Q: What does rev-vdW-DF2 give for the band of the symmetric C-H stretch of CH3 bonded to Si (3 modes per cell) at the reacting site after the step O-H* + SiMe3(NMe2) → O-SiMe3* + HNMe2 on hydroxylated m-ZrO$_2$(001) with 7.5 bridging OH/nm² (cell area 1.1 nm²) (remark: such values missed their lab check in r2SCAN+rVV10; the product may have lower forms)?
A: The mean harmonic wavenumber weighted by IR intensity is 2928 1/cm.